Computed values

CH3C(O)CC(CH3)O* + O* -> CH3C(O)CC(CH2)O* + OH* on Mo (110); rev-vdW-DF2 (remark: this method missed its lab check); activation barrier from the separately adsorbed reactants 1.37 eV
adsorbed SiF + adsorbed H → adsorbed HF + adsorbed Si over Ru(0001); rev-vdW-DF2 (remark: this method missed its lab check); activation barrier from the separately adsorbed reactants 2.38 eV